DFT results

magnesium phosphide [P-3m1]
functional: r²SCANh, of the electrons alone, at long wavelengths
birefringence: 0.119
refractive index: 2.741